Calculated properties

[PBEsol] CaRuFeP2 (I-4m2): bulk elastic modulus = 119 GPa
[GW (G0W0 from HSE06)] xenon (Xe) (Fm-3m), at 4 GPa: theoretical bandgap energy = 9.25 eV; vs expt.: Xe (solid): band gap = 9.3 eV (solid, at zero pressure)
[HSE06] ZnMoF6 (P4/mmm), P4/mmm site ordering, fraction of unlike pairs = 67%: theoretical bandgap energy = 2.06 eV
[HSE12] La3Cu2Cd4 (C2/m), in the La3Cu2Zn4 lattice: DOS near EF (about ±0.2 eV) = 0.613 states/eV per atom